Simulation summary

compound  functional  remark  result
ZnS (100) [F-43m]/Y₃TaO₇ (010) [C222₁] junction, lattice match 2  r²SCAN+rVV10  -  work of separation 1.14 J/m²; shortest distance across 2.06 Å; interface dipole 1.79 eV
BL Bi₂Te₂Se  r²SCAN+rVV10  this method failed a lab check: work of separation  work of separation 0.292 J/m²